Crystal; Symmetry; System; Theory; Remark; Result
gaseous TaCl4(hfac); -; name: tetrachloro(hexafluoroacetylacetonato)tantalum; ωB97M-V//ωB97X-D3(BJ); -; "E(cation, optimized) − E(cation, neutral geometry) -0.59 eV; ΔE for anion relaxation from the neutral equilibrium structure -0.54 eV"
C1 Mo1; P-6m2; vacancy-mediated Zn diffusion, on the Mo sublattice, in a pair with one Mo vacancy; optB86b-vdW on r²SCAN geometries; "not checked against measurements; activation energies built on it missed their lab check"; "in-plane migration barrier, (001) plane 2.88 eV; upper bound on the migration barrier for three-dimensional diffusion 3.63 eV; highest saddle-point energy for solute jumps, relative to the most stable solute–vacancy pair 1.31 eV"
oxygen-vacancy–nitrogen complex near the interface of an amorphous HfO2 film on amorphous InGa3Zn2O8; -; depth in a-HfO2 = 0.2 Å, relative to interface 1; HISS; "one site in one model; shallow levels aren't counted; includes a wider rearrangement of the stack; a more oxidized form may be more stable"; lowest-formation-energy charge state with the Fermi level at the valence band edge of amorphous InGa3Zn2O8 5 e
hexacoordinate site on the (100) face of ScF3; -; reaction Sc* + 3 F* + NH3(g) → Sc vacancy + ScF3(NH3)(g) at a top Sc atom (originally bonded to 6 F), in-plane supercell area: 1.62 nm2; rev-vdW-DF2//r²SCAN+rVV10; "not checked against measurements; includes a rearrangement of the surface; the vacancy's form may be peculiar to r2SCAN+rVV10"; overall reaction energy, normalized per atom removed 2.92 eV
α-cristobalite SiO2(101) with 4.9 single silanols per nm²; -; "Ru atom (in a molecule with no bond to the surface; bonded to 8 C) of intact adsorbed RuCpEt(CO)2, coverage 0.61 per nm²"; PBEsol ΔSCF on r²SCAN+rVV10 geometries; "not checked against measurements; less sure for a transition metal in a compound"; core-level Ru 3d5/2 binding-energy shift (relative to Ru bonded to 8 C in gaseous RuCpEt(CO)2) 0.26 eV
clean (0001) surface of ruthenium; -; band of the antisymmetric deformation of CH3 bonded to three Ru (2 modes per cell) at the reacting site after the step InMe3 → InMe2* + Me*, slab model with a cell area of 1.0 nm²; rev-vdW-DF2; "such values missed their lab check in r2SCAN+rVV10; the product may have lower forms"; intensity-weighted harmonic frequency ΣI_iω_i/ΣI_i 1273 cm^-1
NiCl adsorbed on Si-terminated NiSi2(111) precovered with 7.8 H per nm²; -; 1.15 nm² cell; optB88-vdW//rev-vdW-DF2; "the same calculation in rev-vdW-DF2 missed its lab check on clean surfaces; an adsorbed state may be short-lived"; "formation energy with Ni(s), HCl(g) and H2(g) as reference states -0.66 eV; weakening of adsorption relative to the clean surface (positive if weaker) 0.70 eV"
a 3-atom Co cluster on bare GaN(10-10); -; lowest form found, unreacted with the surface; rev-vdW-DF2; "the same calculation in r2SCAN+rVV10 missed its lab check; the intact adatom is only metastable; a much lower form may have been missed"; "cluster binding energy per atom vs. separated adatoms on the surface (positive = bound) 0.85 eV; ΔE for detaching one adatom to infinite separation on the surface 1.07 eV"